compound; system; functional; remark; result
H-terminated Si(100)-(2×1), one H per dimer atom; "etch step (*O)2(*SiH)SiF + HF(g) + H2O(g) → (*O)2SiF2 + *SiH2 + H2O(g) (HF breaking the Si-Si dimer bond, with H2O as the proton's relay; O inserted in two of its back bonds), 1.18 nm² surface cell"; ωB97M-V//r2SCAN+rVV10 with a CCSD(T) cluster correction; r2SCAN+rVV10 missed its lab check on barriers; "forward activation barrier starting from the adsorbed reactant 1.50 eV; transition-state energy vs. reactants at infinite separation 0.77 eV; reverse barrier from the adsorbed products 3.03 eV"
a-SiO₂ with 4.1 F/nm²; "reaction SiMe3(NMe2) → SiMe3* + NMe2* (opening one of the surface's Si-O bonds; SiMe3(NMe2) = (dimethylamino)trimethylsilane), 1.45 nm² supercell"; ωB97M-V//r2SCAN+rVV10; "r2SCAN+rVV10 missed its lab check on barriers; an unconfirmed saddle; one patch of a glass that a learned potential made; the slab has a lower form"; "ETS − EIS, with the adsorbed state as initial state (IS) 1.01 eV; ETS − E(separated reactants) 0.28 eV"
otherwise hydrogen-terminated Si(110) surface; reaction Cl* + H* → HCl(g) (recombinative desorption) at two bonded surface atoms (Ge-Cl and Ge-H), 1.25 nm² surface cell; HSE06-D3(BJ)//r2SCAN+rVV10; r2SCAN+rVV10 missed its lab check on barriers; "Ea 2.07 eV; reverse barrier from the adsorbed products 0.20 eV; overall energy barrier including desorption (largest rise from any state to a later one) 2.19 eV"